According to r²SCAN, cubic Ti-Pt compound Ti₅Pt₃ (Im-3m, #229) has a volume of 15.6 A^3/atom.
According to GGA-PBEsol, tetragonal CuScCl₄ (copper scandium chloride) (I-4, #82) (remark: doubtful: it relaxed to a cell whose proportions differ from the given one's by over 8%) has a mean high-frequency relative permittivity of 3.713, a direction-averaged n(0) of 1.927 and a birefringence (n_e − n_o) of 0.118.
According to PBEsol+D3(BJ), rhombohedral AlN (aluminum nitride) (R3m, #160) (-0.8% strain applied along the [0001] axis) has a strain energy E_s of 0.796 meV per atom and a stress along the uniaxial loading direction (positive for tension) of -3.120 GPa.
At the HSE level, monoclinic SbFeO₃ (Pm, #6) (remark: not the ground state; without LO-TO splitting) shows a highest Γ-point phonon frequency of 672 cm⁻¹.
According to GGA-PBEsol, triclinic Mg₂Be₄SeS₅ (P1, #1) has a volume of 17.1 A^3/atom.
According to GGA-PBEsol, V2WMo (Fm-3m) (at 6 GPa) (remark: without LO-TO splitting) has a highest Γ-point phonon frequency of 306 cm⁻¹.
According to HSE, cubic ordered Hg₀.₂₅Cd₀.₇₅Se (P-43m, #215) has a lowest q = 0 optical phonon frequency ν_opt (minus sign if imaginary) of 32.14 cm⁻¹.
According to HISS, hexagonal Sc₂PBi (P6₃/mmc, #194) (external pressure of 0.5 GPa) has a density of states N(E) averaged over approximately E_F ± 0.2 eV of 0.186 states/eV per atom.
At the GGA-PBEsol level, tetragonal Ba₄BiTe₂I (I4/mmm, #139) shows a bulk modulus B_0 of 28 GPa.
According to GGA-PBEsol, trigonal FrCsAg₂Te₂ (francium cesium silver telluride) (P-3m1, #164) has a C13 of 11.15 GPa, a C33 of 32.88 GPa, a C44 of 11.77 GPa, a Poisson's ratio (Voigt–Reuss–Hill average) of 0.268, an isotropic aggregate V_P of 2.730 km s⁻¹ and a v_t (polycrystal) of 1.537 km s⁻¹.
According to r²SCAN, cubic Mg₆GeO₈ (Fm-3m, #225) has a length of lattice vector a of 8.386 angstrom, a density of 3.901 g/cm3, a mean nearest-neighbor separation of 2.008 angstrom and an average distance from Mg to its 6 nearest neighbors of 2.102 angstrom.
According to r²SCAN, orthorhombic Rb₂PdAs₂ (rubidium palladium arsenide) (Cmcm, #63) (remark: doubtful) has a mean high-frequency relative permittivity of 6.757 and a direction-averaged n(0) of 2.599.
According to EAM (force field), NiCuAl2 (R3m) (remark: doubtful: it relaxed to a cell whose proportions differ from the given one's by over 8%) has an arithmetic mean of the Voigt and Reuss shear moduli of 25.95 GPa, a Hill-averaged Young's modulus of 69.97 GPa, a C11 of 119.6 GPa, a C12 of 66.82 GPa, a C13 of 50.11 GPa and a C33 of 119.6 GPa.
According to r²SCAN, tetragonal CuCoP (copper cobalt phosphide) (P4/nmm, #129) has a magnetization M of 0.15 μB/atom.
According to r²SCAN, tetragonal Y-Hf-Cu compound Y₃HfCu₂ (P4/mmm, #123) has a density of states N(E) averaged over approximately E_F ± 0.2 eV of 0.812 states/eV per atom, a ħω_p (directional average) of 3.690 eV, an unscreened plasma energy in the basal plane of 4.148 eV, an unscreened plasma frequency along c of 2.538 eV, a direction-averaged ρλ of 15.29 10⁻¹⁶ Ω m² and a bulk resistivity × MFP, basal plane of 12.04 10⁻¹⁶ Ω m².
At the HSEsol level, monoclinic Bi₂Sb₂S₂Te₃Se (Cm, #8) (remark: doubtful: it includes the strain energy of another functional's geometry) shows a mixing energy relative to BiSbSTe₂ and BiSbSSe₂ in the Cm structure of 15.67 meV per atom.